{"compound": "IrNi5Zn4", "space_group": "P4/mmm", "method": "MACE-MPA-0 (machine-learned potential)", "formation energy [eV atom⁻¹]": -0.18}
{"compound": "LaRh2Si2", "space_group": "I4/mmm", "method": "DFT (PBEsol)", "formation energy [eV atom⁻¹]": -1.09}
{"compound": "Cs4IrS3O", "space_group": "P1", "method": "DFT (LDA)", "remark": "not the ground state; doubtful: it includes the strain energy of another functional's geometry", "formation energy [eV atom⁻¹]": -1.13}
{"compound": "SrNbO3", "space_group": "Pnma", "method": "MACE-MPA-0 (machine-learned potential)", "formation energy [eV atom⁻¹]": -2.92}
{"compound": "Hf5ZrP2As2", "space_group": "Amm2", "method": "hybrid DFT (HSE06)", "formation energy [eV atom⁻¹]": -0.96}
{"compound": "Ir2RuY4", "space_group": "R-3m", "method": "r2SCAN+D3(BJ)", "formation energy [eV atom⁻¹]": -0.70}
{"compound": "La4Y4Sn3GeO2", "space_group": "Amm2", "method": "DFT (PBEsol)", "formation energy [eV atom⁻¹]": -1.47}
{"compound": "InIrY2", "space_group": "P4/mmm", "method": "DFT (PBEsol)", "formation energy [eV atom⁻¹]": -0.68}
{"compound": "HfMoN6Ti4", "space_group": "C2/m", "method": "SOGGA", "remark": "doubtful: it includes the strain energy of another functional's geometry", "formation energy [eV atom⁻¹]": -1.69}
{"compound": "AuInZr", "space_group": "P63mc", "method": "DFT (PBEsol)", "formation energy [eV atom⁻¹]": -0.50}
{"compound": "BaMnP", "space_group": "P4/nmm", "method": "MS1", "remark": "doubtful: it includes the strain energy of another functional's geometry", "formation energy [eV atom⁻¹]": -0.69}
{"compound": "AgCo2Cu", "space_group": "R3m", "method": "r2SCAN+rVV10", "remark": "doubtful: it includes the strain energy of another functional's geometry", "formation energy [eV atom⁻¹]": 0.23}